DFT-HSE06 predicts that orthorhombic CuYCaTeSe₂ in Cmcm, no. 63 has a calculated minimum direct energy gap of 1.47 eV, a calculated band gap including spin-orbit coupling of 1.36 eV and a calculated minimum direct band gap with spin-orbit coupling of 1.38 eV.
DFT-HSE06 predicts that monoclinic U₂MgRb₂Te₆ in C2/m, no. 12 has a calculated band gap Eg of 1.9 eV.
DFT-r2SCAN gives tetragonal WNbTa₂ in P4/mmm, no. 123 an ωp of 8.26 eV, an RMS Fermi velocity of 6.59 ×10⁵ m/s, a ρλ of 5.07 ×10⁻¹⁶ Ω m², a lowest plasma frequency ωp of 8.16 eV, an ωp,max of 8.47 eV and a ρλ product along the best axis of 4.84 ×10⁻¹⁶ Ω m².
r2SCAN+rVV10 gives tetragonal RuFeS₂ in P4̄m2, no. 115 a total magnetic moment per atom of 0.0 μB per atom.
r2SCAN+rVV10 gives RuBr3 in P63/mcm an ωp of 1.95 eV, an RMS Fermi velocity of 2.45 ×10⁵ m/s, a ρλ of 36.6 ×10⁻¹⁶ Ω m², a lowest plasma frequency ωp of 0.88 eV, an ωp,max of 3.14 eV and a ρλ product along the best axis of 16.3 ×10⁻¹⁶ Ω m².
DFT-r2SCAN gives orthorhombic PdCaSrSi₃ in Fmmm, no. 69 an E_f of -0.7 eV/atom.
DFT-r2SCAN gives tetragonal Ni₉Co₂Cr in P4/mmm, no. 123 an ωp of 4.26 eV, an RMS Fermi velocity of 2.61 ×10⁵ m/s, a ρλ of 8.73 ×10⁻¹⁶ Ω m², a lowest plasma frequency ωp of 3.54 eV, an ωp,max of 4.58 eV and a ρλ product along the best axis of 7.57 ×10⁻¹⁶ Ω m².
r2SCAN+U gives triclinic Mn₄O₇F in P1, no. 1 an avg. Bader vol. (Mn) of 6.9 Å³, an avg. Bader vol. (O) of 11.0 Å³ and an avg. Bader vol. (F) of 10.4 Å³.
DFT-r2SCAN gives tetragonal SnRh₅Y₂Si₂ in P4/mbm, no. 127 an absorptive part of the interband relative permittivity at 3 eV of 11 and an absorptive part of the interband relative permittivity at 5 eV of 11.
DFT-r2SCAN gives ScZnInSn in Pmmm a width of the energy range where the principal components of Re ε differ in sign of 0.00 eV and an average imaginary part of the interband relative permittivity (800–2500 nm) of 34.
r2SCAN+rVV10 predicts that monoclinic SnF₂ (stannous fluoride) in Cc, no. 9 has an average QTAIM charge of Sn of 1.61 e and an average QTAIM charge of F of -0.81 e.
r2SCAN+rVV10 shifted to the HSE06 gap gives Rb2MnGeS4 in Fddd a real part of the refractive index for E ∥ a at 589 nm of 2.13, a refractive index nb at 589 nm of 2.02 and an index of refraction along c at a wavelength of 589 nm of 1.99.
r2SCAN shifted to the HSE06 gap predicts that trigonal VLiSeS in P3̄m1, no. 164 has an index of refraction at 589 nm for light polarized perpendicular to the c-axis of 3.32 and an index of refraction along c at a wavelength of 589 nm of 2.99.
DFT-r2SCAN gives tetragonal In₂ZnF₄ in I4/mmm, no. 139 a me* (∥ ab) of 0.38 m_0 and a c-axis electron effective mass of 0.60 m_0.
r2SCAN+U shifted to the HSE06 gap predicts that tetragonal UPaO₄ in I4₁/amd, no. 141 has a calculated offset of the absorption onset above the band gap of 0.13 eV, an absorption threshold for vertical transitions at α = 10 μm⁻¹ of 0.70 eV and an ideal solar cell efficiency η (thickness L = 0.5 μm, direct absorption) of 12.9 %.
DFT-r2SCAN gives monoclinic Ni₂Mg₃Y₃ in C2/m, no. 12 an ωp of 3.05 eV, an RMS Fermi velocity of 3.23 ×10⁵ m/s, a ρλ of 18.4 ×10⁻¹⁶ Ω m², a lowest plasma frequency ωp of 2.66 eV, an ωp,max of 3.31 eV and a ρλ product along the best axis of 16.4 ×10⁻¹⁶ Ω m².